{"formula": "UCaLiBr6", "sg": "P-31c", "xc": "r2SCAN+U", "μ_U [Bohr magnetons]": 2.79}
{"formula": "Cu3BiCs2F12", "sg": "R-3m", "xc": "r2SCAN", "μ_Cu [Bohr magnetons]": 0.96}
{"formula": "RbMnHP3O10", "sg": "C2/c", "xc": "r2SCAN+U", "μ_Mn [Bohr magnetons]": 3.37}
{"formula": "InNi2O4", "sg": "Fd-3m", "xc": "r2SCAN+U", "μ_Ni [Bohr magnetons]": 1.47}
{"formula": "Pt3Ni6LaCa2", "sg": "R-3m", "xc": "r2SCAN", "μ_Ca [Bohr magnetons]": -0.04, "μ_La [Bohr magnetons]": -0.04, "μ_Ni [Bohr magnetons]": 0.47}
{"formula": "orthorhombic europium diiodide", "sg": "Pbca", "xc": "r2SCAN+rVV10", "μ_Eu [Bohr magnetons]": 6.94}
{"formula": "AlMn4CuSe8", "sg": "F-43m", "xc": "r2SCAN", "μ_Cu [Bohr magnetons]": -0.18, "μ_Mn [Bohr magnetons]": 3.99, "μ_Al [Bohr magnetons]": 0.05}
{"formula": "LiNpSeS", "sg": "R3m", "xc": "r2SCAN", "μ_Np [Bohr magnetons]": 3.67, "μ_Se [Bohr magnetons]": -0.04, "μ_S [Bohr magnetons]": -0.03}